r2SCAN+rVV10 predicts that AP-stacked bilayer SnS2 along the sliding path from AbC AcB to AbC BaC (under a vertical pressure of 8 GPa, sites lettered from the bottom, anions in capitals) (remark: not checked against measurements) has an energy of a shear domain wall (Frenkel-Kontorova model) of 1.635 eV/nm, an energy of a tensile domain wall (Frenkel-Kontorova model) of 2.660 eV/nm and a width of a tensile domain wall (Frenkel-Kontorova model) of 2.78 nm.
r2SCAN+rVV10 gives a pair of identically oriented InSe monolayers undergoing interlayer slip from AbbA BccB to AbbA CaaC stacking (at -4% biaxial strain, sites lettered from the bottom, anions in capitals) (remark: not checked against measurements) an energy of a shear domain wall (Frenkel-Kontorova model) of 0.613 eV/nm, an energy of a tensile domain wall (Frenkel-Kontorova model) of 1.081 eV/nm and a width of a tensile domain wall (Frenkel-Kontorova model) of 7.19 nm.
rev-vdW-DF2 predicts that 2L MoSe2 (R-type, AbA BcB → AbA CaC sliding) (at -2% biaxial strain, sites lettered from the bottom, anions in capitals) (remark: not checked against measurements; sensitive to the choice of valence shells) has an energy of a shear domain wall (Frenkel-Kontorova model) of 0.951 eV/nm, an energy of a tensile domain wall (Frenkel-Kontorova model) of 1.511 eV/nm and a width of a tensile domain wall (Frenkel-Kontorova model) of 6.47 nm.
rev-vdW-DF2 predicts that 2L WS2 (R-type, AbA BcB → AbA CaC sliding) (under a vertical pressure of 8 GPa, sites lettered from the bottom, anions in capitals) (remark: not checked against measurements; sensitive to the choice of valence shells) has an energy of a shear domain wall (Frenkel-Kontorova model) of 1.928 eV/nm, an energy of a tensile domain wall (Frenkel-Kontorova model) of 3.063 eV/nm and a width of a tensile domain wall (Frenkel-Kontorova model) of 3.40 nm.
rev-vdW-DF2 gives AP-stacked bilayer PtSe2 along the sliding path from AbC AcB to AbC BaC (at +2% biaxial strain, sites lettered from the bottom, anions in capitals) (remark: not checked against measurements; sensitive to the choice of valence shells) an energy of a shear domain wall (Frenkel-Kontorova model) of 0.968 eV/nm, an energy of a tensile domain wall (Frenkel-Kontorova model) of 1.555 eV/nm and a width of a tensile domain wall (Frenkel-Kontorova model) of 4.35 nm.
rev-vdW-DF2 predicts that AP-stacked bilayer PtS2 along the sliding path from AbC AcB to AbC BaC (at -4% biaxial strain, sites lettered from the bottom, anions in capitals) (remark: not checked against measurements; sensitive to the choice of valence shells) has an energy of a shear domain wall (Frenkel-Kontorova model) of 0.780 eV/nm, an energy of a tensile domain wall (Frenkel-Kontorova model) of 1.373 eV/nm and a width of a tensile domain wall (Frenkel-Kontorova model) of 5.42 nm.
r2SCAN+rVV10 gives a parallel-oriented BN bilayer during a lateral shift of its top layer from Ab Bc to Ab Ca stacking (at -2% biaxial strain, sites lettered from the bottom, anions in capitals) (remark: not checked against measurements) an energy of a shear domain wall (Frenkel-Kontorova model) of 0.742 eV/nm, an energy of a tensile domain wall (Frenkel-Kontorova model) of 1.224 eV/nm and a width of a tensile domain wall (Frenkel-Kontorova model) of 11.60 nm.